With DFT (PBEsol), we obtain for InZn3AgS5 (space group P1, triclinic) (4 GPa) (remark: without LO-TO splitting) a highest-frequency Γ mode without LO–TO splitting of 368 cm^-1.